DFT results

| Compound | Symmetry | Case | Functional | Remark | Result | measured |
|---|---|---|---|---|---|---|
| orthorhombic SrYCuS₃ | Cmcm | neutral Cu monovacancy, 36-atom cell, chemical potentials of the pure elements | GGA-PBEsol | - | formation energy E_f 1.24 eV | - |
| monoclinic HfVSnS₆ | Cm | - | r²SCAN+D3(BJ) | - | lattice constant a 13.23 angstrom; lattice parameter b 3.550 angstrom; cell parameter along the c axis 8.420 angstrom; density 4.699 g/cm3; mean nearest-neighbour distance 2.444 angstrom; ∠(a, c) of the conventional cell 105.0 degrees | - |
| orthorhombic ordered In₀.₆Ga₀.₄P | Imm2 | (100) slab, 8.0 Å thick film | HSEsol | - | calculated E_g^dir 1.847 eV | - |
| geikielite (MgTiO₃) | R3̄ | Cd-for-Ti substitution, x_Cd = 25% | LDA (VWN) | - | calculated largest eigenvalue gap in the neighborhood of the Fermi level 2.481 eV; calculated energy separation between the highest filled and lowest empty states 0.233 eV | undoped MgTiO3 (geikielite, R-3): band gap 3.7 eV |
| hcp Fe | P6₃/mmc | - | r²SCAN+rVV10 | - | density of states N(E) averaged over approximately E_F ± 0.4 eV 1.217 states/eV per atom | - |
| trigonal FeCo₃Pd₂ | P3m1 | - | GGA-PBEsol | - | lowest optical-branch frequency at the BZ center (negative for an imaginary mode) -37.50 cm-1 | - |
| triclinic Cu₂In₂TeSeS₂ | P1 | - | r2SCAN meta-GGA | - | volume per atom 24.2 A^3/atom | - |
| orthorhombic CaLaNiCu | Amm2 | (110) slab, 8.5 Å thick film | DFT-LDA | - | density of states N(E) averaged over approximately E_F ± 0.2 eV 0.755 states/eV per atom | - |
| cubic Cs₂TaBr₆ | Fm3̄m | neutral Cs monovacancy, 36-atom cell, chemical potentials of the pure elements | r2SCAN meta-GGA | - | formation energy E_f 2.67 eV | - |
| orthorhombic Ru₃Rh₅ | Pmm2 | - | r2SCAN meta-GGA | - | volume per atom 13.7 A^3/atom | - |
| monoclinic Zr₅NbB₅ | C2/m | - | GGA-PBEsol | - | ΔH_f -0.45 eV per atom | - |
| cubic Mg₄AlNbO₈ | F4̄3m | neutral Al monovacancy, 56-atom cell, chemical potentials of the pure elements | GGA-PBEsol | - | formation energy E_f 13.27 eV | - |
| PtNiSn2 | P4mm | - | r2SCAN meta-GGA | - | calculated E_gap 0.00 eV | - |
| monoclinic Zr₃S₂Se₃Te | Cm | two-dimensional crystal, thickness 1 layer | rVV10 | - | IP 5.26 eV | - |
| tetragonal CaLa₂Cu₂O₆ | I4/mmm | (101) slab, 3.7 Å thick film | HSEsol | doubtful: it includes the strain energy of another functional's geometry | specific surface energy 1.04 J m⁻² | - |
| La4CoBi2 | I4/mmm | (100) surface, 7.4 Å film | GGA-PBEsol | - | calculated E_gap 0.00 eV | - |
| cubic Gd₄PdGa₁₂ | Im3̄m | Si-for-Ga substitution (9-fold site), 1 out of 24 | r2SCAN meta-GGA | doubtful: it includes the strain energy of another functional's geometry | substitution energy E_sub 0.44 eV | - |
| monoclinic FeRuP₂ | C2 | - | HSE06 hybrid DFT | - | calculated E_gap 0.00 eV | - |
| trigonal Cr₂TiW₂N₅ | P3m1 | neutral Cr monovacancy (site 1 of 2), 40-atom cell, chemical potentials of the pure elements | vdW-DF2 | doubtful: it includes the strain energy of another functional's geometry | formation energy E_f -0.71 eV | - |
| trigonal Nb₂Pt₃S₆Se₄ | P3m1 | neutral antisite Pt on the S sublattice (site 3 of 6), 45-atom cell, chemical potentials of the pure elements | DFT-LDA | doubtful: it includes the strain energy of another functional's geometry | formation energy E_f 1.21 eV | - |
| triclinic In₂Ga₃Al₃Sb₈ | P1 | As-for-Sb substitution (site 6 of 8), 1 out of 16 | HSE06 hybrid DFT | - | calculated largest eigenvalue gap in the neighborhood of the Fermi level 0.663 eV; calculated energy separation between the highest filled and lowest empty states 0.663 eV | - |
| monoclinic MnFe₂Pt₂Ni₅ | C2/m | - | r2SCAN meta-GGA | - | lattice constant a 7.996 angstrom; lattice parameter b 3.724 angstrom; cell parameter along the c axis 8.252 angstrom | - |
| monoclinic Bi₅SbSe₂Te₇ | Cm | two-dimensional crystal, 2-layer | HISS | doubtful | CBM depth below vacuum 4.53 eV | - |
| YTi2Rh3 | P4/mmm | (101) surface, 8.8 Å film | DFT-LDA | - | E_vac − E_F 3.91 eV | - |
| tetragonal LaIrAuGa₂ | P4/nmm | - | GGA-PBEsol | - | density of states N(E) averaged over approximately E_F ± 0.2 eV 0.694 states/eV per atom | - |
| trigonal Sn₂PtS₃Se₃ | P3m1 | - | HSE06+D3(BJ) | - | calculated largest eigenvalue gap in the neighborhood of the Fermi level 0.765 eV; calculated energy separation between the highest filled and lowest empty states 0.765 eV | - |
| hexagonal LaCu₃Ge₂ | P6₃/mmc | Ga-for-Ge substitution, 1 out of 12 | MS1 | doubtful: it includes the strain energy of another functional's geometry | substitution energy E_sub 0.08 eV | - |
| cubic CsVCl₆ | F4̄3m | Mo-for-vanadium substitution, 1 out of 4 | r2SCAN meta-GGA | - | total magnetization of the cell 1 μB; maximum atom-resolved spin moment 0.647 μB | - |
| Pd₄Cu₃Ga₂ | - | thin film exposing the (101̄0) face, slab thickness of about 7 Å, indexed in the ordered cell, Cu atoms nearest the surface replaced with Mn | HSE06 hybrid DFT | - | net magnetization 0.54 μB per atom | - |
| orthorhombic NbW₂MoS₈ | Imm2 | - | HSE06+D3(BJ) | - | density of states N(E) averaged over approximately E_F ± 0.4 eV 0.206 states/eV per atom | - |
| rhombohedral Cs₂K₂ZnSb₂ | R3̄m | neutral antisite Sb on the Zn sublattice, 28 atoms/cell | sX-LDA | - | calculated largest eigenvalue gap in the neighborhood of the Fermi level 0.560 eV; calculated energy separation between the highest filled and lowest empty states 0.560 eV; total magnetization of the cell 1 μB; maximum atom-resolved spin moment 0.269 μB | - |
| alpha-FeSi₂ | - | Ir-for-Si substitution, 1 out of 16 | r²SCAN+SOC | - | density of states N(E) averaged over approximately E_F ± 0.4 eV 0.331 states/eV per atom | - |